DFT results

r2SCAN meta-GGA predicts that SnCuZr (P63mc) ((0001) biaxial strain, ε = +1%) has a DOS within ~0.2 eV of E_F of 0.325 states/eV per atom, an E(ε) − E(0) of 2.589 meV/atom and a ⟨σ_∥⟩ (tension positive) of 2.272 GPa.
MS-B86bl gives Cu2Ni3La (P6/mmm) ((0001) biaxial strain, ε = -2.4%) a DOS within ~0.2 eV of E_F of 0.590 states/eV per atom.
DFT-LDA gives RuHf4 (I4/m) (under 6 GPa pressure) a DOS within ~0.2 eV of E_F of 1.053 states/eV per atom.
mBEEF gives Mo4Nb3 (R-3m) a DOS within ~0.2 eV of E_F of 0.510 states/eV per atom.
r2SCAN meta-GGA predicts that VW3Si4 (Pmmm) has a DOS within ~0.2 eV of E_F of 0.589 states/eV per atom.
r2SCAN meta-GGA gives Al5MoTi2 (Pmm2) a DOS within ~0.2 eV of E_F of 0.532 states/eV per atom.
r2SCAN+rVV10 gives FePtCu2 (P4mm) (on the lattice of FeNiCu2) a DOS within ~0.2 eV of E_F of 0.504 states/eV per atom, a mean Fermi velocity ⟨v_F⟩ of 5.542 10⁵ m/s, a spin polarization near the Fermi level of -35.94 % and a largest local spin magnetic moment μ_spin of 2.900 μ_B.
r2SCAN+SOC gives Ni2YSi2 (I4/mmm) ((110) biaxial strain, ε = -2%) a DOS within ~0.2 eV of E_F of 0.552 states/eV per atom, an E(ε) − E(0) of 9.173 meV/atom and a ⟨σ_∥⟩ (tension positive) of -4.972 GPa.
optB88-vdW gives BaZn (Cmcm) a DOS within ~0.2 eV of E_F of 0.904 states/eV per atom and a mean Fermi velocity ⟨v_F⟩ of 2.898 10⁵ m/s.
r2SCAN+D3(BJ)+SOC gives Ti2RuMoN2 (Imm2) a DOS within ~0.2 eV of E_F of 0.349 states/eV per atom.
TM gives LaTi2Ir2 (I4/mmm) a DOS within ~0.2 eV of E_F of 0.990 states/eV per atom.
HISS predicts that ZnCuY (Cmcm) (cell parameters taken from YPdZn) has a DOS within ~0.2 eV of E_F of 0.476 states/eV per atom.
LAK predicts that TaGeSi (F222) has a DOS within ~0.2 eV of E_F of 0.233 states/eV per atom.
HISS gives Ru4MoTi3 (P4/mmm) a DOS within ~0.2 eV of E_F of 0.302 states/eV per atom.
DFT (PBEsol) gives In2AlMg (I-4m2) ((001) biaxial strain, ε = +1.5%) a DOS within ~0.2 eV of E_F of 0.403 states/eV per atom, a mean Fermi velocity ⟨v_F⟩ of 12.19 10⁵ m/s and a ⟨σ_∥⟩ (tension positive) of 0.884 GPa.
r2SCAN+rVV10 gives InAg5 (P-62m) a DOS within ~0.2 eV of E_F of 0.261 states/eV per atom.
DFT (PBEsol) gives Ta2CdCl6 (C2/m) (remark: doubtful) a DOS within ~0.2 eV of E_F of 0.327 states/eV per atom.
vdW-DF3-opt1 predicts that GaZn2HgBa (Imm2) (under 2 GPa pressure) has a DOS within ~0.2 eV of E_F of 0.569 states/eV per atom.
HISS predicts that TiMo2TaSi4 (Pmm2) (-3% uniaxial strain along [010]) has a DOS within ~0.2 eV of E_F of 0.338 states/eV per atom, an E(ε) − E(0) of 11.53 meV/atom and a stress along the uniaxial loading direction (positive for tension) of -6.261 GPa.
DFT-LDA predicts that Rh2LaSi2C (I4/mmm) has a DOS within ~0.2 eV of E_F of 0.451 states/eV per atom.
DFT (PBEsol) predicts that Ti2NbIr (Ama2) has a DOS within ~0.2 eV of E_F of 1.017 states/eV per atom, a G_Hill of 66.84 GPa, a Young's modulus (Voigt–Reuss–Hill average) of 180.6 GPa, a Poisson's ratio (Hill) of 0.351, an isotropic aggregate V_P of 5.375 km/s and a polycrystalline shear wave velocity of 2.574 km/s.
HISS+SOC gives Y2ScP (R-3m) a DOS within ~0.2 eV of E_F of 0.808 states/eV per atom and a mean Fermi velocity ⟨v_F⟩ of 2.041 10⁵ m/s.
HSE06 hybrid DFT predicts that CV2 (P-3m1) (uniaxial [0001] strain of +2%) has a DOS within ~0.2 eV of E_F of 0.299 states/eV per atom, a mean Fermi velocity ⟨v_F⟩ of 2.622 10⁵ m/s, an E(ε) − E(0) of 6.290 meV/atom and a stress along the uniaxial loading direction (positive for tension) of 8.757 GPa.
MS-PBEl gives VO (P4/nmm) a DOS within ~0.2 eV of E_F of 0.622 states/eV per atom and a mean Fermi velocity ⟨v_F⟩ of 4.158 10⁵ m/s.